Computed values

MgB2S4 (I4/m, no. 87); PBEsol+D3(BJ); mean electron effective mass 0.68 electron masses
In2Ga6As3Sb5 (Fmm2, no. 42), neutral native Sb interstitial, 32-atom cell, from the pure elements; r2SCAN; formation energy 3.5 eV
inverse spinel NiFe2O4 (Imma, no. 74); EV93 (remark: doubtful: the moment doesn't fit the electron count, so bands are partly filled on this k-mesh); largest spin moment on one atom 3.975 μB [observed: NiFe2O4 (Fd-3m): ordered moment 4.73 μB (for Fe, octahedral site, neutron diffraction)]
Hf2Ta2NbC5 (I4/mmm, no. 139); PBEsol; density of states within about 0.2 eV of the Fermi level 0.294 states/eV per atom; shear modulus (Hill average) 218.5 GPa; Young's modulus (Hill average) 527.8 GPa; elastic constant C11 578.2 GPa; elastic constant C12 206.6 GPa; elastic constant C13 112.9 GPa
RbKSc2As2O (I4mm, no. 107); r2SCAN; lattice constant a 4.372 Å; lattice constant c 17.56 Å; density 3.765 g/cm³; mean distance to the nearest neighbour 2.640 Å; shortest distance between two atoms 2.186 Å
BaTa2O6 (P-31m), (11-20) surface, 10.7 Å film; HSE06; ionization potential 8.2 eV
ScAsSe (Pnma, no. 62), I at the Se position, 1 in 8; r2SCAN; calculated gap between filled and empty levels 0.000 eV; calculated widest gap near the Fermi level 0.200 eV
Ca2Ag (Pnma); PBEsol; density of states within about 0.4 eV of the Fermi level 0.804 states/eV per atom; shear modulus (Hill average) 11.35 GPa; Young's modulus (Hill average) 29.73 GPa; Poisson's ratio (Hill average) 0.310; longitudinal speed of sound in a polycrystal 3.550 km/s; transverse speed of sound in a polycrystal 1.863 km/s